Crystal	Space group	Case	Functional	Remark	Substitutional energy [eV]
NiAl2	P-3m1	Ge substituting for Al, 1 in 18	PBEsol	-	0.26
ordered Ga0.75Al0.25N	P3m1	As substitutional on N (site 3 of 4), 1 in 16	SevenNet-0 (machine-learned potential)	-	4.98
ordered Ga0.25Al0.75As	P2/m	Pb substitutional on Al (site 3 of 3), 1 in 12	PBE	-	1.35
HfTa2C3 (hafnium tantalum carbide)	C2/m	Zr substitutional on Ta, 1 in 10	PET-MAD-S 1.6 (machine-learned potential)	-	-0.73
In2Al2N3P	Pmm2	Mg substituting for Al (next to 2 N), 1 in 8	SevenNet-0 (machine-learned potential)	-	0.38
SnGe2SeTe2	P3m1	Sb substitutional on Ge (next to 6 Te), 1 in 8	PBE	-	0.66
ordered Si0.5Ge0.5	Cm	As substitutional on Ge (site 5 of 5), 1 in 15	PET-OMat-S (machine-learned potential)	-	0.30
ZrRuP (zirconium ruthenium phosphide)	P31m	Au substitutional on Ru, 1 in 9	SevenNet-l3i5 (machine-learned potential)	-	1.50
Re2C (rhenium carbide)	P6_3/mmc	Ag substitutional on Re, 1 in 16	RPBE	doubtful: it includes the strain energy of another functional's geometry	4.65
GeTiO4	P-42_1m	Nb substitutional on Ti, 1 in 4	PET-OMat-S (machine-learned potential)	-	1.67
GeSb2Te4	R3m	In substitutional on Ge, 1 in 4	r2SCAN+rVV10	doubtful: it includes the strain energy of another functional's geometry	-0.60
CaAgGaSb2 (calcium silver gallium antimonide)	P3m1	In substitutional on Ca, 1 in 6	PET-OMAD-S (machine-learned potential)	-	2.17